{"formula": "Li8BaSrB4O12", "sg": "Cmmm, No. 65", "xc": "MACE-MPA-0 (machine-learned potential)", "softest optical mode frequency at q = 0 (negative if unstable) [cm⁻¹]": 71.90}
{"formula": "WSSe", "sg": "P-3m1, No. 164", "case": "-2.4% [1-100] uniaxial strain", "xc": "PBE+D3(BJ)", "softest optical mode frequency at q = 0 (negative if unstable) [cm⁻¹]": 27.66}
{"formula": "zinc-blende SiGe", "sg": "F-43m", "case": "+1.12% shear strain between [110] and [001]", "xc": "GFN1-xTB (tight binding)", "softest optical mode frequency at q = 0 (negative if unstable) [cm⁻¹]": 329.6}
{"formula": "LiBiCl4", "sg": "C2/m, No. 12", "xc": "PET-MAD-S 1.6+D3(BJ) (machine-learned potential)", "softest optical mode frequency at q = 0 (negative if unstable) [cm⁻¹]": 64.78}
{"formula": "Cd3F2Br2Cl2", "sg": "Fmmm, No. 69", "xc": "r2SCAN", "softest optical mode frequency at q = 0 (negative if unstable) [cm⁻¹]": -26.64, "mean electronic dielectric constant ε∞": 2.859}
{"formula": "ScCu2InO4", "sg": "P-3m1", "case": "-1% biaxial strain in the (0001) plane", "xc": "r2SCAN", "softest optical mode frequency at q = 0 (negative if unstable) [cm⁻¹]": 44.45}
{"formula": "InSn", "sg": "P63/mmc", "case": "+1% biaxial strain in the (11-20) plane", "xc": "MACE-MPA-0 (machine-learned potential)", "softest optical mode frequency at q = 0 (negative if unstable) [cm⁻¹]": 61.13}
{"formula": "BaSbCl", "sg": "Cc, No. 9", "xc": "SevenNet-0+D3(BJ) (machine-learned potential)", "remark": "doubtful: it relaxed to a cell whose proportions differ from the given one's by over 8%", "softest optical mode frequency at q = 0 (negative if unstable) [cm⁻¹]": 32.49}